Calculated properties

* ZnH(C2H5) + H2 → ZnH2 + C2H6 (gas-phase protonolysis): transition-state theory with Eckart tunneling on CCSD(T)//ωB97X-D3(BJ) (remark: the same calculation in ωB97M-V missed its lab check on rates; its basis overbinds saddles with such heavy atoms, so the barrier is probably too low) log10 of the rate constant in cm³ molecule⁻¹ s⁻¹ (100 °C, high-pressure limit) -33.6, log10 of the rate constant in cm³ molecule⁻¹ s⁻¹ (200 °C, high-pressure limit) -29.1, log10 of the rate constant in cm³ molecule⁻¹ s⁻¹ (300 °C, high-pressure limit) -26.1, log10 of the rate constant in cm³ molecule⁻¹ s⁻¹ (400 °C, high-pressure limit) -24.0
* gas-phase protolysis Ru(Me-amd)2(CO)2 + HI → Ru(Me-amd)I(CO)2 + HMe-amd, HMe-amd: N,N'-dimethylacetamidine, Me-amd: N,N'-dimethylacetamidinate: transition-state theory with Eckart tunneling on ωB97M-V//ωB97X-D3(BJ) (remark: this method missed its lab check on rates; overstated, as the saddle lies below the reactants; the pair may be trapped as a complex) log10 of the rate constant in cm³ molecule⁻¹ s⁻¹ (100 °C, high-pressure limit) -9.7, log10 of the rate constant in cm³ molecule⁻¹ s⁻¹ (200 °C, high-pressure limit) -10.3, log10 of the rate constant in cm³ molecule⁻¹ s⁻¹ (300 °C, high-pressure limit) -10.9, log10 of the rate constant in cm³ molecule⁻¹ s⁻¹ (400 °C, high-pressure limit) -11.3
* SiH(CH3)2(OH) + H2O → SiH(CH3)(OH)2 + CH4 (gas-phase protonolysis): transition-state theory with Eckart tunneling on PW6B95-D3(BJ)//ωB97X-D3(BJ) (remark: the same calculation in ωB97M-V missed its lab check on rates) log10 of the rate constant in cm³ molecule⁻¹ s⁻¹ (100 °C, high-pressure limit) -37.1, log10 of the rate constant in cm³ molecule⁻¹ s⁻¹ (200 °C, high-pressure limit) -32.4, log10 of the rate constant in cm³ molecule⁻¹ s⁻¹ (300 °C, high-pressure limit) -29.3, log10 of the rate constant in cm³ molecule⁻¹ s⁻¹ (400 °C, high-pressure limit) -27.1
* gas-phase CH3CH2I activation by IrH(CO)3 through oxidative addition to yield IrH(C2H5)I(CO)3: transition-state theory with Eckart tunneling on PBE0-D3(BJ)//ωB97X-D3(BJ) (remark: the same calculation in ωB97M-V missed its lab check on rates; may be far slower at low pressure; backside and radical paths weren't searched) log10 of the rate constant in cm³ molecule⁻¹ s⁻¹ (100 °C, high-pressure limit) -29.1, log10 of the rate constant in cm³ molecule⁻¹ s⁻¹ (200 °C, high-pressure limit) -26.2, log10 of the rate constant in cm³ molecule⁻¹ s⁻¹ (300 °C, high-pressure limit) -24.3, log10 of the rate constant in cm³ molecule⁻¹ s⁻¹ (400 °C, high-pressure limit) -23.0
* gas-phase activation of H2S by Rh(acac) to give the oxidative addition product RhH(acac)(SH), acac: acetylacetonate: transition-state theory with Eckart tunneling on PBE0-D3(BJ)//ωB97X-D3(BJ) (remark: the same calculation in ωB97M-V missed its lab check on rates; in ωB97M-V at 300 °C it's limited by collisions, so only an upper bound; a ground state's spin is unsure; needs a change of spin, so may be far slower; overstated, as the saddle lies below the reactants; may be far slower at low pressure) log10 of the rate constant in cm³ molecule⁻¹ s⁻¹ (100 °C, singlet path, high-pressure limit) -9.4, log10 of the rate constant in cm³ molecule⁻¹ s⁻¹ (200 °C, singlet path, high-pressure limit) -9.3, log10 of the rate constant in cm³ molecule⁻¹ s⁻¹ (300 °C, singlet path, high-pressure limit) -9.3, log10 of the rate constant in cm³ molecule⁻¹ s⁻¹ (400 °C, singlet path, high-pressure limit) -9.3
* gas-phase abstraction Ni(Me-amd)2 + H → Ni(CH3NC(CH3)NCH2)(Me-amd) + H2, Me-amd: N,N'-dimethylacetamidinate: transition-state theory with Eckart tunneling on ωB97M-V//ωB97X-D3(BJ) (remark: not checked against measurements; spin-contaminated) log10 of the rate constant in cm³ molecule⁻¹ s⁻¹ (100 °C, high-pressure limit) -11.5, log10 of the rate constant in cm³ molecule⁻¹ s⁻¹ (200 °C, high-pressure limit) -11.4, log10 of the rate constant in cm³ molecule⁻¹ s⁻¹ (300 °C, high-pressure limit) -11.3, log10 of the rate constant in cm³ molecule⁻¹ s⁻¹ (400 °C, high-pressure limit) -11.2
* the gas-phase oxidative addition Rh(hfac)(CO)2 + CH4 → RhH(hfac)(CH3)(CO)2, hfac: hexafluoroacetylacetonate: transition-state theory with Eckart tunneling on ωB97M-V//ωB97X-D3(BJ) (remark: this method missed its lab check on rates; may be far slower at low pressure) log10 of the rate constant in cm³ molecule⁻¹ s⁻¹ (100 °C, high-pressure limit) -34.0, log10 of the rate constant in cm³ molecule⁻¹ s⁻¹ (200 °C, high-pressure limit) -29.4, log10 of the rate constant in cm³ molecule⁻¹ s⁻¹ (300 °C, high-pressure limit) -26.4, log10 of the rate constant in cm³ molecule⁻¹ s⁻¹ (400 °C, high-pressure limit) -24.2
* SiBr2I2 + HI → SiBrI3 + HBr (gas-phase protonolysis): transition-state theory with Eckart tunneling on r2SCAN-D4//ωB97X-D3(BJ) (remark: the same calculation in ωB97M-V missed its lab check on rates) log10 of the rate constant in cm³ molecule⁻¹ s⁻¹ (100 °C, high-pressure limit) -35.5, log10 of the rate constant in cm³ molecule⁻¹ s⁻¹ (200 °C, high-pressure limit) -30.9, log10 of the rate constant in cm³ molecule⁻¹ s⁻¹ (300 °C, high-pressure limit) -27.8, log10 of the rate constant in cm³ molecule⁻¹ s⁻¹ (400 °C, high-pressure limit) -25.6
* gas-phase addition W((CH3)3CN)2(N(CH3)2)2 + CH3OH -> W((CH3)3CNH)((CH3)3CN)(N(CH3)2)2(CH3O): transition-state theory with Eckart tunneling on ωB97M-V//ωB97X-D3(BJ) (remark: not checked against measurements; may be far slower at low pressure) log10 of the rate constant in cm³ molecule⁻¹ s⁻¹ (100 °C, high-pressure limit) -20.1, log10 of the rate constant in cm³ molecule⁻¹ s⁻¹ (200 °C, high-pressure limit) -19.2, log10 of the rate constant in cm³ molecule⁻¹ s⁻¹ (300 °C, high-pressure limit) -18.6, log10 of the rate constant in cm³ molecule⁻¹ s⁻¹ (400 °C, high-pressure limit) -18.1
* homogeneous gas reaction in which MoOF4 and SiH2I2 swap ligands to yield MoOF3I and SiH2FI: transition-state theory with Eckart tunneling on ωB97M-V//ωB97X-D3(BJ) (remark: not checked against measurements; part of the path wasn't followed, so the barrier may be higher) log10 of the rate constant in cm³ molecule⁻¹ s⁻¹ (100 °C, high-pressure limit) -21.6, log10 of the rate constant in cm³ molecule⁻¹ s⁻¹ (200 °C, high-pressure limit) -20.2, log10 of the rate constant in cm³ molecule⁻¹ s⁻¹ (300 °C, high-pressure limit) -19.3, log10 of the rate constant in cm³ molecule⁻¹ s⁻¹ (400 °C, high-pressure limit) -18.6
* vapor-phase conversion of Ti(CH3)Cl3 and CH3 into Ti(CH2)Cl3 and CH4 by an abstraction mechanism: transition-state theory with Eckart tunneling on ωB97M-V//ωB97X-D3(BJ) (remark: not checked against measurements) log10 of the rate constant in cm³ molecule⁻¹ s⁻¹ (100 °C, high-pressure limit) -17.5, log10 of the rate constant in cm³ molecule⁻¹ s⁻¹ (200 °C, high-pressure limit) -16.7, log10 of the rate constant in cm³ molecule⁻¹ s⁻¹ (300 °C, high-pressure limit) -16.1, log10 of the rate constant in cm³ molecule⁻¹ s⁻¹ (400 °C, high-pressure limit) -15.6
* Sn(CH3)3F + HF → Sn(CH3)2F2 + CH4 (gas-phase protonolysis): transition-state theory with Eckart tunneling on ωB97M-V//ωB97X-D3(BJ) (remark: this method missed its lab check on rates) log10 of the rate constant in cm³ molecule⁻¹ s⁻¹ (100 °C, high-pressure limit) -23.1, log10 of the rate constant in cm³ molecule⁻¹ s⁻¹ (200 °C, high-pressure limit) -21.0, log10 of the rate constant in cm³ molecule⁻¹ s⁻¹ (300 °C, high-pressure limit) -19.6, log10 of the rate constant in cm³ molecule⁻¹ s⁻¹ (400 °C, high-pressure limit) -18.6
* homogeneous gas reaction in which SnH(CH3)3 and BH3 swap ligands to yield SnH2(CH3)2 and BH2CH3: transition-state theory with Eckart tunneling on r2SCAN-D4//ωB97X-D3(BJ) (remark: not checked against measurements) log10 of the rate constant in cm³ molecule⁻¹ s⁻¹ (100 °C, high-pressure limit) -15.5, log10 of the rate constant in cm³ molecule⁻¹ s⁻¹ (200 °C, high-pressure limit) -15.0, log10 of the rate constant in cm³ molecule⁻¹ s⁻¹ (300 °C, high-pressure limit) -14.6, log10 of the rate constant in cm³ molecule⁻¹ s⁻¹ (400 °C, high-pressure limit) -14.3
* Hf(CH3O)Cl3 + CH3OH → Hf(CH3O)2Cl2 + HCl (gas-phase protonolysis): transition-state theory with Eckart tunneling on r2SCAN-D4//ωB97X-D3(BJ) (remark: the same calculation in ωB97M-V missed its lab check on rates) log10 of the rate constant in cm³ molecule⁻¹ s⁻¹ (100 °C, high-pressure limit) -14.2, log10 of the rate constant in cm³ molecule⁻¹ s⁻¹ (200 °C, high-pressure limit) -14.2, log10 of the rate constant in cm³ molecule⁻¹ s⁻¹ (300 °C, high-pressure limit) -14.1, log10 of the rate constant in cm³ molecule⁻¹ s⁻¹ (400 °C, high-pressure limit) -14.1
* gas-phase abstraction W((CH3)3CN)2(N(CH3)2)2 + CH3 → W((CH3)3CN)2(CH3NCH2)(N(CH3)2) + CH4: transition-state theory with Eckart tunneling on ωB97M-V//ωB97X-D3(BJ) (remark: not checked against measurements) log10 of the rate constant in cm³ molecule⁻¹ s⁻¹ (100 °C, high-pressure limit) -17.8, log10 of the rate constant in cm³ molecule⁻¹ s⁻¹ (200 °C, high-pressure limit) -17.0, log10 of the rate constant in cm³ molecule⁻¹ s⁻¹ (300 °C, high-pressure limit) -16.4, log10 of the rate constant in cm³ molecule⁻¹ s⁻¹ (400 °C, high-pressure limit) -16.0
* WHCl4 + H2 → WH2Cl3 + HCl (gas-phase protonolysis): transition-state theory with Eckart tunneling on r2SCAN-D4//ωB97X-D3(BJ) (ωB97X-V for some structures) (remark: the same calculation in ωB97M-V missed its lab check on rates; strong spin-orbit coupling is left out) log10 of the rate constant in cm³ molecule⁻¹ s⁻¹ (100 °C, high-pressure limit) -23.6, log10 of the rate constant in cm³ molecule⁻¹ s⁻¹ (200 °C, high-pressure limit) -21.2, log10 of the rate constant in cm³ molecule⁻¹ s⁻¹ (300 °C, high-pressure limit) -19.5, log10 of the rate constant in cm³ molecule⁻¹ s⁻¹ (400 °C, high-pressure limit) -18.4